First-principles data

Calculations on rhombohedral Ir<sub>2</sub>Fr<sub>3</sub>O<sub>6</sub> (space group #148) with r2SCAN yield a calculated smallest direct band-gap energy E<sub>g</sub>,dir of 0.43 eV and a calculated electronic band gap E<sub>g</sub> with SOC included of 0.00 eV. Calculations on K2(NH3)H2 (space group Cm) with HSE06 yield a calculated smallest direct band-gap energy E<sub>g</sub>,dir of 4.57 eV and a calculated electronic band gap E<sub>g</sub> with SOC included of 4.54 eV. Calculations on tetragonal IrK<sub>2</sub>Cl<sub>4</sub>F<sub>2</sub> (space group #139) with r2SCAN yield a calculated smallest direct band-gap energy E<sub>g</sub>,dir of 0.39 eV. With r2SCAN, we obtain for orthorhombic V<sub>3</sub>AcO<sub>9</sub> (space group #20) a calculated smallest direct band-gap energy E<sub>g</sub>,dir of 3.17 eV and a calculated electronic band gap E<sub>g</sub> with SOC included of 3.09 eV. With HSE06, we obtain for monoclinic SnSrSiO<sub>5</sub> (space group #15) a calculated smallest direct band-gap energy E<sub>g</sub>,dir of 5.27 eV, a calculated electronic band gap E<sub>g</sub> with SOC included of 5.07 eV and a calculated direct gap E<sub>g</sub>,dir with spin-orbit coupling included of 5.27 eV. Calculations on monoclinic Fe<sub>6</sub>O<sub>5</sub>F<sub>7</sub> (space group #5) with HSE06 yield a calculated smallest direct band-gap energy E<sub>g</sub>,dir of 1.66 eV. Calculations on hexagonal KFr<sub>2</sub>As (space group #194) with HSE06 yield a calculated smallest direct band-gap energy E<sub>g</sub>,dir of 0.52 eV, a calculated electronic band gap E<sub>g</sub> with SOC included of 0.31 eV and a calculated direct gap E<sub>g</sub>,dir with spin-orbit coupling included of 0.40 eV. With HSE06, we obtain for monoclinic C<sub>11</sub>H<sub>12</sub>O<sub>5</sub> (space group #9) a calculated smallest direct band-gap energy E<sub>g</sub>,dir of 4.91 eV and a calculated electronic band gap E<sub>g</sub> with SOC included of 4.83 eV. Calculations on trigonal Rb<sub>3</sub>CmSb<sub>2</sub>O<sub>6</sub> (space group #164) with HSE06 yield a calculated smallest direct band-gap energy E<sub>g</sub>,dir of 3.88 eV and a calculated electronic band gap E<sub>g</sub> with SOC included of 3.23 eV. Calculations on RbNaNi₂Cl₈ (space group R3̄, rhombohedral) with HSE06 yield a calculated smallest direct band-gap energy E<sub>g</sub>,dir of 2.62 eV. Calculations on tetragonal TaHfMnO<sub>6</sub> (space group #102) with HSE06 yield a calculated smallest direct band-gap energy E<sub>g</sub>,dir of 2.79 eV and a calculated electronic band gap E<sub>g</sub> with SOC included of 2.75 eV. With r2SCAN, we obtain for monoclinic WLuO<sub>4</sub>Cl (space group #12) a calculated smallest direct band-gap energy E<sub>g</sub>,dir of 3.97 eV and a calculated electronic band gap E<sub>g</sub> with SOC included of 3.59 eV. With HSE06, we obtain for MnBO3 (space group P-1) a calculated smallest direct band-gap energy E<sub>g</sub>,dir of 1.30 eV. With HSE06, we obtain for C₁₂H₉AgN₄O₃ (space group P1̄) a calculated smallest direct band-gap energy E<sub>g</sub>,dir of 3.52 eV and a calculated electronic band gap E<sub>g</sub> with SOC included of 3.46 eV. With HSE06, we obtain for Nb2Ru3Ge2 (space group R3m) a calculated smallest direct band-gap energy E<sub>g</sub>,dir of 1.42 eV and a calculated electronic band gap E<sub>g</sub> with SOC included of 0.68 eV. Calculations on orthorhombic TaRb<sub>5</sub>S<sub>4</sub>F<sub>2</sub> (space group #38) with HSE06 yield a calculated smallest direct band-gap energy E<sub>g</sub>,dir of 4.03 eV, a calculated electronic band gap E<sub>g</sub> with SOC included of 4.01 eV and a calculated direct gap E<sub>g</sub>,dir with spin-orbit coupling included of 4.01 eV. With HSE06, we obtain for orthorhombic Na<sub>3</sub>Dy<sub>2</sub>B<sub>3</sub>O<sub>9</sub> (space group #38) (remark: 4f levels left out) a calculated smallest direct band-gap energy E<sub>g</sub>,dir of 5.64 eV. Calculations on tetragonal AuCs<sub>2</sub>F<sub>6</sub> (space group #139) with HSE06 yield a calculated smallest direct band-gap energy E<sub>g</sub>,dir of 2.16 eV and a calculated electronic band gap E<sub>g</sub> with SOC included of 2.13 eV. With HSE06, we obtain for monoclinic Yb(CH<sub>3</sub>ON)<sub>2</sub>(HCO<sub>2</sub>)<sub>3</sub> (space group #5) a calculated smallest direct band-gap energy E<sub>g</sub>,dir of 4.45 eV. With HSE06, we obtain for P2NHF4 (space group P21/c) a calculated smallest direct band-gap energy E<sub>g</sub>,dir of 6.05 eV and a calculated electronic band gap E<sub>g</sub> with SOC included of 6.05 eV. With HSE06, we obtain for tetragonal CrCu<sub>2</sub>Se<sub>4</sub> (space group #111) a calculated smallest direct band-gap energy E<sub>g</sub>,dir of 0.92 eV, a calculated electronic band gap E<sub>g</sub> with SOC included of 0.83 eV and a calculated direct gap E<sub>g</sub>,dir with spin-orbit coupling included of 0.93 eV. With HSE06, we obtain for Mg2FeTaO6 (space group P21/m) a calculated smallest direct band-gap energy E<sub>g</sub>,dir of 3.75 eV and a calculated electronic band gap E<sub>g</sub> with SOC included of 3.67 eV. Calculations on orthorhombic Ga<sub>2</sub>PbSe<sub>2</sub>S<sub>2</sub> (space group #66) with HSE06 yield a calculated smallest direct band-gap energy E<sub>g</sub>,dir of 3.10 eV, a calculated electronic band gap E<sub>g</sub> with SOC included of 2.45 eV and a calculated direct gap E<sub>g</sub>,dir with spin-orbit coupling included of 2.45 eV. Calculations on monoclinic Ba<sub>2</sub>MnP<sub>2</sub>O<sub>8</sub> (space group #14) with HSE06 yield a calculated smallest direct band-gap energy E<sub>g</sub>,dir of 5.30 eV.